Calculated properties

formula & theory & remark & insulator density [g/cm³] & insulator's optical permittivity \\
\hline
amorphous Al0.5Si0.5O1.27N0.32 on GaN & r2SCAN & a learned potential made the glass & 2.52 & 2.60 \\
amorphous Si0.8Ba0.2O1.8 on GaN & r2SCAN & a learned potential made the glass & 2.91 & 2.31 \\
amorphous Al0.8Ho0.2O1.5 on GaN & r2SCAN & a learned potential made the glass & 4.21 & 2.87 \\
a-NbYO$_{4}$/GaN gate stack & r2SCAN & a learned potential made the glass & 4.66 & 4.00 \\